## atomic H adsorbed on Si-terminated tetragonal MoSi2(112) precovered with 7.3 N per nm², 1.24 nm² cell
rev-vdW-DF2 results
remark: the surface itself rearranges; the layer has a lower arrangement that the search missed; may include a further rebuilding of the surface
shortest interfacial H–Si bond, adsorbate H to surface Si: 1.49 Å

## atomic H adsorbed on Co/Si-terminated CoSi(100) precovered with 15.4 Si per nm², 1.17 nm² cell
rev-vdW-DF2 results
remark: the surface itself rearranges; the layer rearranges into a higher form than its reference, and a lower one may exist
shortest interfacial H–Si bond, adsorbate H to surface Si: 1.50 Å

## atomic H adsorbed on Si(111), with one CH3 on each top Si atom, θ = 0.87 nm⁻²
r2SCAN+rVV10 results
remark: the gap nearly closes, so it's sensitive to the cell and method; at best metastable, as a reacted form is lower in r2SCAN+rVV10; a bond of the surface opens
closest bonding distance of adsorbate H to surface Si: 1.58 Å

## H(ads) on Rh(211) predosed with Si to 20.6 atoms per nm², surface cell area 1.07 nm²
rev-vdW-DF2 results
remark: the surface itself rearranges; the layer rearranges into a lower form than its reference
shortest interfacial H–Si bond, adsorbate H to surface Si: 1.51 Å

## H(ads) on Mo(321) predosed with Si to 16.2 atoms per nm², surface cell area 1.11 nm²
rev-vdW-DF2 results
shortest interfacial H–Si bond, adsorbate H to surface Si: 1.50 Å